Calculated properties

Interstitial O next to interstitial O in HfO2 (Pca21) (charge +2, at a 3-fold site of O, C1 symmetry, atom: the O with the 3rd shortest nearest-neighbour distance of the defect's 3, with 1 O and 3 Hf as neighbours) was studied in r2SCAN, where its ωE (stiffest axis, all other atoms clamped) equals 701 cm-1, its Einstein wavenumber along the intermediate principal axis (all other atoms fixed) equals 582 cm-1 and its lowest vibrational wavenumber from the single-atom partial Hessian (all other atoms frozen) equals 352 cm-1.